DFT results

GaAlIr2Te8 [P2/m] / r²SCAN+rVV10 / ρ_calc: 8.19 g/cm3 / formation energy with respect to competing phases: 76 meV per atom / E_coh: 3.80 eV/atom / density of states at the Fermi level: 0.43 per eV per atom
Sc2Zr2Al4C7 [P-3m1] / r2SCAN / ρ_calc: 4.21 g/cm3 / E_coh: 6.31 eV/atom / density of states at the Fermi level: 0.473 per eV per atom